Simulation summary

r2SCAN and HSE06 predicts that Eu3GaO6 (Cmc21) has a high-frequency relative permittivity of 3.92, an ε_ionic of 9.74, a real part of the refractive index of 1.98, a birefringence of 0.033, a reflectance in the transparent region below the gap of 0.108 and an electronic contribution to the polarizability of 16.6 Å³ per formula unit.

HSE06 gives tetragonal TlInTe₂ (I4/mcm, no. 140) a high-frequency relative permittivity of 10.9, a real part of the refractive index of 3.30, a birefringence of 0.181, a reflectance in the transparent region below the gap of 0.286 and an electronic contribution to the polarizability of 24.0 Å³ per formula unit.

HSE06 predicts that CaB₆O₁₀ (P2₁/c, no. 14) has a high-frequency relative permittivity of 2.50, a real part of the refractive index of 1.58, a birefringence of 0.047, a reflectance in the transparent region below the gap of 0.051 and an electronic contribution to the polarizability of 13.8 Å³ per formula unit.

HSE06 predicts that K₂Ce(PO₄)₂ (I4₁/amd, no. 141) has a high-frequency relative permittivity of 2.87, a real part of the refractive index of 1.69, a birefringence of 0.040, a reflectance in the transparent region below the gap of 0.066 and an electronic contribution to the polarizability of 19.1 Å³ per formula unit.

r2SCAN+U and HSE06 gives CaV(CO₃)₂ (R-3, no. 148) a high-frequency relative permittivity of 2.89, an ε_ionic of 3.86, a real part of the refractive index of 1.70, a birefringence of 0.206, a reflectance in the transparent region below the gap of 0.067 and an electronic contribution to the polarizability of 10.1 Å³ per formula unit.

r2SCAN gives Na₃NpO₄(OH)₂ (Fdd2, no. 43) a high-frequency relative permittivity of 2.87, an ε_ionic of 6.50, a real part of the refractive index of 1.69, a birefringence of 0.051, a reflectance in the transparent region below the gap of 0.066 and an electronic contribution to the polarizability of 13.9 Å³ per formula unit.

r2SCAN predicts that AgRhF4 (C2/c) has a high-frequency relative permittivity of 3.61, an ε_ionic of 3.09, a real part of the refractive index of 1.90, a birefringence of 0.226, a reflectance in the transparent region below the gap of 0.096 and an electronic contribution to the polarizability of 9.57 Å³ per formula unit.

r2SCAN gives Mg₁₀Si₃O₁₄F₄ (Pnnm, no. 58) a high-frequency relative permittivity of 2.67, an ε_ionic of 5.25, a real part of the refractive index of 1.63, a birefringence of 0.009, a reflectance in the transparent region below the gap of 0.058 and an electronic contribution to the polarizability of 25.8 Å³ per formula unit.